First-principles data

Within TASK, KCsTeCl4I2 in I-4m2, #119 is found to have an onset of strong absorption (10 per μm) of 2.731 eV, a reflectance at 589 nm of 14.92 %, a refractive index at 589 nm of 2.259, an extinction coefficient at 589 nm of 0.000, a refractive index at 193 nm of 1.814 and an extinction coefficient at 193 nm of 1.189.
Se4TeO in C2, #5 was studied in r2SCAN+rVV10 (remark: doubtful), where its onset of strong absorption (10 per μm) equals 1.896 eV and its refractive index at 589 nm equals 4.008.
Tc substituting for Re in Li5ReN4 in Pmmn (1 in 4) was studied in TASK, where its onset of strong absorption (10 per μm) equals 3.585 eV, its reflectance at 589 nm equals 15.74 %, its refractive index at 589 nm equals 2.316, its extinction coefficient at 589 nm equals 0.000, its refractive index at 193 nm equals 1.888 and its extinction coefficient at 193 nm equals 1.234.
Cu4In4Se5S3 in Imm2 was studied in HSE06, where its onset of strong absorption (10 per μm) equals 2.135 eV, its reflectance at 589 nm equals 26.36 %, its refractive index at 589 nm equals 3.038, its extinction coefficient at 589 nm equals 0.446, its refractive index at 193 nm equals 2.580 and its extinction coefficient at 193 nm equals 1.838.